Calculated properties

Cl at an interstitial site in amorphous In-Ga-Zn oxide (In:Ga:Zn = 1:4:1 at. ratio), charge -1, as a chloride ion, with Cl bonded to Zn at 2.24 Å, Zn at 2.50 Å | r²SCAN (remark: a learned potential made the glass) | harmonic wavenumber of the highest localised defect vibration (host immobilised): 274 cm⁻¹ | net Bader charge of that chlorine atom: -0.64 e